First-principles data

amorphous Al61Si39 oxide by r2SCAN+rVV10 (remark: a learned potential made the glass) -> average Born effective charge of Al 2.76 e, average Born effective charge of O -1.73 e, average Born effective charge of Si 3.17 e
amorphous Ta61Nb17Bi11Ge11 oxide by r2SCAN+rVV10 (remark: a learned potential made the glass) -> mass density (ρ) 6.692 g/cm^3, tensile modulus 85.717 GPa, average cation coordination number 5.461, average bond length 1.983 Å, formation energy E_f -2.735 eV atom⁻¹
a-Ag–Ge–S (10 at.% Ag, 17 at.% Ge and 73 at.% S) by r2SCAN+rVV10 (remark: a learned potential made the glass) -> harmonic lattice specific heat CV at 500 K 0.512 J g⁻¹ K⁻¹, harmonic lattice specific heat CV at 600 K 0.519 J g⁻¹ K⁻¹
a-Sb–Te (44 at.% Sb and 56 at.% Te) by r2SCAN+rVV10 (remark: a learned potential made the glass) -> average Born effective charge of Sb 2.91 e, average Born effective charge of Te -2.29 e
a-TiNbSiLaOx (Ti:Nb:Si:La = 69:20:6:5) by r2SCAN with HSE06's shift (remark: a learned potential made the glass) -> computed Tauc band gap 4.082 eV, n at 633 nm 2.274
amorphous Al46La36Hf18 oxide by r2SCAN+rVV10 (remark: a learned potential made the glass) -> high-frequency dielectric constant 3.60, static dielectric constant 16.3
amorphous Ge2Sb2Se5 by r2SCAN+rVV10 (remark: a learned potential made the glass) -> mass density (ρ) 4.92 g/cm^3
a-TaSiN (atomic ratio Ta:Si:N = 50:20:30) by DFT (r2SCAN) (remark: a learned potential made the glass) -> Kubo–Greenwood electrical resistivity at room temperature 272 micro-ohm cm